DFT results

hydrogen interstitial (H_i) in amorphous In-Sn oxide with In:Sn = 5:1, structure 4, 155 atoms per cell, E_F = E_C, μ = ½E(H2) by HSE06 (relaxed in HSE06) (remark: a learned potential made the glass; the activation energy is too high, to judge by measurements on In-Ga-Zn oxides) => E_form,min + E_mig (long-range), charge +1 -0.32 eV
hydrogen interstitial (H_i) in amorphous In-Zn oxide with In:Zn = 1:1, structure 3, 162 atoms per cell, E_F = E_C, μ = ½E(H2) by HISS (remark: a learned potential made the glass; the activation energy is too high, to judge by measurements) => E_form,min + E_mig (long-range), charge +1 0.12 eV
interstitial H in amorphous In-Mg oxide (In:Mg = 5:1), mean over samples, Fermi level at the conduction band minimum, against ½H2 by hybrid DFT (HSE06) (remark: a learned potential made the glass; the activation energy is too high, to judge by measurements on In-Ga-Zn oxides) => E_form,min + E_mig (long-range), charge +1 -0.15 eV
interstitial hydrogen in amorphous indium gallium tin oxide (In:Ga:Sn = 4:1:1), averaged over samples, E_F at the CBM, relative to ½H2 by HISS (remark: a learned potential made the glass; the activation energy is too high, to judge by measurements on In-Ga-Zn oxides) => E_form,min + E_mig (long-range), charge +1 0.21 eV
hydrogen interstitial (H_i) in amorphous In-Hf oxide with In:Hf = 5:1, structure 3, 155 atoms per cell, E_F = E_C, μ = ½E(H2) by HISS (remark: a learned potential made the glass; the activation energy is too high, to judge by measurements on In-Ga-Zn oxides) => E_form,min + E_mig (long-range), charge +1 0.70 eV
hydrogen interstitial (H_i) in amorphous In-Si oxide with In:Si = 14:1, structure 3, 152 atoms per cell, E_F = E_C, μ = ½E(H2) by hybrid DFT (HSE06) (remark: a learned potential made the glass; the activation energy is too high, to judge by measurements on In-Ga-Zn oxides) => E_form,min + E_mig (long-range), charge +1 -0.33 eV
interstitial hydrogen in amorphous indium gallium zinc oxide (In:Ga:Zn = 2:3:1), structure 6, 174 atoms per cell, E_F = E_C, μ = ½E(H2) by hybrid DFT (HSE06) (remark: a learned potential made the glass; the activation energy is too high, to judge by measurements) => E_form,min + E_mig (long-range), charge +1 0.39 eV
hydrogen interstitial (H_i) in amorphous In-Ga oxide with In:Ga = 1:1, structure 1, 180 atoms per cell, E_F = E_C, μ = ½E(H2) by DFT (r2SCAN) (remark: a learned potential made the glass; the activation energy is too high, to judge by measurements) => E_form,min + E_mig (long-range), charge +1 -0.04 eV
interstitial H in amorphous InGaZnO4 of low density (4.75 g/cm³), 168-atom sample no. 7, Fermi level at the conduction band minimum, against ½H2 by DFT (r2SCAN) (remark: a learned potential made the glass; the activation energy is too high, to judge by measurements) => E_form,min + E_mig (long-range), charge +1 0.06 eV
oxygen vacancy in amorphous Ga2O3, structure 1, 180 atoms per cell, E_F = E_C, μ = ½E(O2) by hybrid DFT (HSE06) (remark: a learned potential made the glass; not checked against measurements) => E_form,min + E_mig (long-range), charge +2 5.65 eV
hydrogen interstitial (H_i) in amorphous In-W oxide with In:W = 14:1, structure 1, 156 atoms per cell, E_F = E_C, μ = ½E(H2) by HSE06 (relaxed in HSE06) (remark: a learned potential made the glass; the activation energy is too high, to judge by measurements on In-Ga-Zn oxides) => E_form,min + E_mig (long-range), charge +1 -0.07 eV
interstitial H in amorphous In-Sn-Zn oxide (In:Sn:Zn = 3:1:2), 145-atom sample no. 6, Fermi level at the conduction band minimum, against ½H2 by HSE06 (relaxed in HSE06) (remark: a learned potential made the glass; the activation energy is too high, to judge by measurements on In-Ga-Zn oxides) => E_form,min + E_mig (long-range), charge +1 0.02 eV
an O vacancy in amorphous Ga-Zn oxide (Ga:Zn = 5:1), 174-atom sample no. 5, Fermi level at the conduction band minimum, against ½O2 by DD-PBE0 (remark: a learned potential made the glass; not checked against measurements; corrected for the glass's own relaxation) => E_form,min + E_mig (long-range), charge +2 5.94 eV